Ba2CrSnO6 (I4/mmm) by r²SCAN+U -> calculated E_g 0.63 eV
Na4PaO5 (I4/m) by r2SCAN -> calculated E_g 0.00 eV